cubic ordered ZnSe0.25S0.75 (P-43m, no. 215), Sc dopant on a Zn site, ordered phase of the alloy by DD-RSH-CAM (remark: a lower state may be missing; a charge may not be stable; this method missed its lab check on levels) => full width at half maximum of the emission band at room temperature for hole capture at charge 0 0.34 eV
Re(0001) (clean surface), ordered monolayer of the carboxylic acid C13H26O2 (R-COOH → RCOO* + ½ H2, R = dodecyl), packing density 4.36 molecules/nm², 2 per supercell by rev-vdW-DF2 => total number of gauche linkages in the tails 0 per cell, avg. no. of bonds to substrate 2 per molecule, average O(molecule)–Re(surface) bond distance 2.14 angstrom
solid Ga(C7H14NOS)3 (C7H14NOS has SMILES CC(C)N(C(=O)[S-])C(C)C), molecular crystal, space group P-1, 2 formula units per primitive cell, hypothetical packing copied from the In analogue by r2SCAN+rVV10//rev-vdW-DF2 (remark: the same calculation in rev-vdW-DF2 missed its lab check on differences between like compounds; melting and decomposition are ignored; the molecule's bonding changes as it leaves the crystal) => vapour pressure at 25 °C expressed as log₁₀(p/Pa) -9.7, vapour pressure at 175 °C expressed as log₁₀(p/Pa) 0.3, vapour pressure at 225 °C expressed as log₁₀(p/Pa) 2.3, vapour pressure at 275 °C expressed as log₁₀(p/Pa) 4.0, equilibrium sublimation temperature at p = 1 Torr 492 K
amorphous In-Ga oxide (In:Ga = 1:1), O atom (neighbours Ga at 1.84 Å (which has 4 O), In at 2.07 Å (5 O), In at 2.24 Å (6 O)), defect-free, quenched sample 6, 1 eV broadening, energy scale calibrated to ZnO's measured peak by r2SCAN with a full core hole (remark: such values missed their lab check; a learned potential made the glass) => rising-edge energy at 0.25 Mb in the O K-edge absorption spectrum 531.84 eV, E_centroid (O K-edge XAS, 528–548 eV) 538.30 eV, photon energy of the 1st of 4 absorption maxima at the oxygen K edge 533.8 eV, absorption peak position E_peak at the O K edge (peak 2 of 4) 536.3 eV, O K-edge absorption peak energy (3rd of 4 peaks) 538.7 eV, X-ray absorption peak energy Ep (O K edge, 4th of 4 peaks) 542.9 eV